Sc6As5Se (C2/m) by r2SCAN → lattice parameter along the a axis 6.702 Å, cell length b 11.61 Å, c-axis lattice parameter 6.703 Å
monoclinic ordered Hg0.375Zn0.625Te (Cm), Cu dopant on a Zn site (site 3 of 4), sublattice concentration 1/10 by r2SCAN → lattice parameter along the a axis 15.36 Å, cell length b 8.798 Å, c-axis lattice parameter 7.711 Å, average of the 4 shortest interatomic distances from the doping site 2.565 Å, relative change in volume per atom -1.033 %
M-type GdTaO4, Lu dopant on a Gd site, sublattice concentration 1/4 by PBEsol → lattice parameter along the a axis 6.966 Å, cell length b 10.96 Å, c-axis lattice parameter 5.051 Å, average of the 8 shortest interatomic distances from the doping site 2.330 Å, relative change in volume per atom -1.452 %
trigonal ordered PtS0.5Se1.5 (P3m1) by r2SCAN+rVV10 → lattice parameter along the a axis 3.686 Å, c-axis lattice parameter 10.54 Å
cubic HfGe (Fm-3m) by r2SCAN → lattice parameter along the a axis 5.417 Å, mass per unit volume 10.49 g cm⁻³, mean nearest-neighbour distance 2.708 Å, closest atom–atom distance 2.708 Å
cubic Ti3In (Pm-3m), Ge dopant on an In site, sublattice concentration 1/8 by r2SCAN → lattice parameter along the a axis 4.134 Å, average of the 12 shortest interatomic distances from the doping site 2.857 Å, relative change in volume per atom -1.433 %
tetragonal TiCo (P4/mmm) by r2SCAN → lattice parameter along the a axis 2.987 Å, c-axis lattice parameter 2.990 Å, mass per unit volume 6.647 g cm⁻³, mean nearest-neighbour distance 2.588 Å, mean bond length at the Co site for 12-fold coordination 2.721 Å
kotoite-type Co3B2O6, Ga dopant on a Co site (site 2 of 2), sublattice concentration 1/12 by r2SCAN (remark: not the ground state) → lattice parameter along the a axis 4.511 Å, cell length b 5.455 Å, c-axis lattice parameter 8.376 Å, average of the 6 shortest interatomic distances from the doping site 2.013 Å, relative change in volume per atom -0.397 %
Pd7SnGe2 (Fmmm) by r2SCAN → lattice parameter along the a axis 5.696 Å, cell length b 5.698 Å, c-axis lattice parameter 19.97 Å
monoclinic Hg7Se3Te4 (Cm) by r2SCAN → lattice parameter along the a axis 7.854 Å, cell length b 4.535 Å, c-axis lattice parameter 26.01 Å
stannite Cu2CdSnS4 (I-42m), Ga substituting for Sn, 1 in 4 by r2SCAN → lattice parameter along the a axis 5.542 Å, c-axis lattice parameter 10.87 Å, average of the 4 shortest interatomic distances from the doping site 2.298 Å, relative change in volume per atom -1.649 %
trigonal ordered W0.25Mo0.75Se1.75Te0.25 (P3m1) by r2SCAN+D3(BJ) → lattice parameter along the a axis 3.327 Å, c-axis lattice parameter 26.33 Å
tetragonal Cu2InFeSe4 (I-42m) by r2SCAN → lattice parameter along the a axis 5.710 Å, c-axis lattice parameter 11.22 Å
monoclinic Hf3Pd4Ge2Si2 (C2/m), Zr dopant on a Hf site (13-fold site), sublattice concentration 1/9 by r2SCAN → lattice parameter along the a axis 7.879 Å, cell length b 13.24 Å, c-axis lattice parameter 3.984 Å, average of the 13 shortest interatomic distances from the doping site 2.960 Å, relative change in volume per atom 0.206 %
Ni3Cu2Ga (P-3m1), Fe substituting for Cu, 1 in 12 by PBEsol → lattice parameter along the a axis 3.973 Å, c-axis lattice parameter 4.875 Å, average of the 14 shortest interatomic distances from the doping site 2.586 Å, relative change in volume per atom 0.191 %
trigonal TaSi3C4 (P3m1) by r2SCAN → lattice parameter along the a axis 3.151 Å, c-axis lattice parameter 10.56 Å
Ta8Pt (I4/mmm) by r2SCAN → lattice parameter along the a axis 9.678 Å, c-axis lattice parameter 3.383 Å, mass per unit volume 17.21 g cm⁻³, mean nearest-neighbour distance 2.833 Å, closest atom–atom distance 2.833 Å
monoclinic Ni3AgCu2Al8 (Pm) by PBEsol (remark: doubtful: the k-mesh, or the interpolation on it, may be too coarse) → lattice parameter along the a axis 4.785 Å, cell length b 2.798 Å
VRh2Ga (P4/mmm) by r2SCAN → lattice parameter along the a axis 2.806 Å, c-axis lattice parameter 6.848 Å, mass per unit volume 10.06 g cm⁻³, mean nearest-neighbour distance 2.613 Å, closest atom–atom distance 2.605 Å
monoclinic Sn3Ge5Si4 (Cm) by r2SCAN → lattice parameter along the a axis 15.29 Å, cell length b 4.097 Å, c-axis lattice parameter 9.803 Å
VB2F8 (C2/m) by r2SCAN+D3(BJ) → lattice parameter along the a axis 9.452 Å, cell length b 5.882 Å, c-axis lattice parameter 4.794 Å
monoclinic Cu2HfSe2Te (C2/m) by HSE06 → lattice parameter along the a axis 19.81 Å, cell length b 3.977 Å, c-axis lattice parameter 7.257 Å, mass per unit volume 6.952 g cm⁻³, mean nearest-neighbour distance 2.489 Å, interaxial angle β in the conventional cell 99.01 deg
hexagonal MgMoN2 (P63/mmc), Cu dopant on a Mo site, sublattice concentration 1/8 by r2SCAN → lattice parameter along the a axis 2.925 Å, c-axis lattice parameter 10.47 Å, average of the 6 shortest interatomic distances from the doping site 2.183 Å, relative change in volume per atom 0.576 %
Cs3RbCu2P2 (Pm), As substituting for P (10-fold site), 1 in 8 by HSE06 → lattice parameter along the a axis 6.387 Å, cell length b 6.337 Å, c-axis lattice parameter 6.977 Å, average of the 2 shortest interatomic distances from the doping site 2.352 Å, relative change in volume per atom 0.844 %
monoclinic Pt4Ag (C2/m) by r2SCAN → lattice parameter along the a axis 4.799 Å, cell length b 2.766 Å, c-axis lattice parameter 11.84 Å, mass per unit volume 18.94 g cm⁻³, mean nearest-neighbour distance 2.766 Å, mean bond length at the Ag site for 12-fold coordination 2.820 Å
monoclinic ordered Sc0.5Al0.5N (Pm), Ga dopant on an Al site (site 3 of 4), sublattice concentration 1/8 by r2SCAN → lattice parameter along the a axis 5.804 Å, cell length b 3.323 Å, c-axis lattice parameter 10.23 Å, average of the 4 shortest interatomic distances from the doping site 1.972 Å, relative change in volume per atom 0.718 %
monoclinic ordered Hg0.5Zn0.5S0.25Te0.75 (Cm), Al dopant on a Zn site (next to 4 Te), sublattice concentration 1/8 by r2SCAN → lattice parameter along the a axis 16.20 Å, cell length b 4.396 Å, c-axis lattice parameter 7.569 Å, average of the 4 shortest interatomic distances from the doping site 2.654 Å, relative change in volume per atom 1.394 %
orthorhombic FeB4, P dopant on a B site (6-fold site), 6.25% P doping by PBEsol → lattice parameter along the a axis 4.630 Å, cell length b 5.330 Å, c-axis lattice parameter 2.994 Å, average nearest-neighbor distance at the doped site 1.879 Å, relative change in volume per atom 4.965 %
monoclinic Y2CrMnO6 (P21/c) by r2SCAN (remark: not the ground state) → lattice parameter along the a axis 5.297 Å, cell length b 5.670 Å, c-axis lattice parameter 9.034 Å
orthorhombic Zn3In (Cmcm) by PBEsol → lattice parameter along the a axis 5.264 Å, cell length b 12.55 Å, c-axis lattice parameter 4.181 Å, mass per unit volume 7.474 g cm⁻³, mean nearest-neighbour distance 2.617 Å, closest atom–atom distance 2.522 Å
Ba3Hf2BiO9 (P-3), Sr substituting for Ba (site 2 of 2), 1 in 9 by PBEsol → lattice parameter along the a axis 5.961 Å, c-axis lattice parameter 7.319 Å, average of the 12 shortest interatomic distances from the doping site 2.957 Å, relative change in volume per atom -0.687 %
Na2CoF2Cl2 (C2/m), Se substituting for Cl, 1 in 8 by PBEsol → lattice parameter along the a axis 11.91 Å, cell length b 3.573 Å, c-axis lattice parameter 6.460 Å, average of the 2 shortest interatomic distances from the doping site 2.370 Å, relative change in volume per atom 0.536 %